{"formula": "calcium thiogallate (CaGa2S4)", "sg": "Cccm, orthorhombic", "xc": "r²SCAN", "number of 4s electrons per gallium atom in filled states": 0.9, "centroid of the occupied Ga 4s PDOS (E_VBM = 0) [eV]": -7.02, "number of 4p electrons per gallium atom in filled states": 1.7, "number of 3p electrons per sulfur atom in filled states": 4.8, "centroid of the occupied S 3p PDOS (E_VBM = 0) [eV]": -1.99}
{"formula": "Lu2NBr3", "sg": "C2/m", "xc": "r²SCAN+rVV10", "number of 4p electrons per bromine atom in filled states": 5.3, "centroid of the occupied Br 4p PDOS (E_VBM = 0) [eV]": -2.70}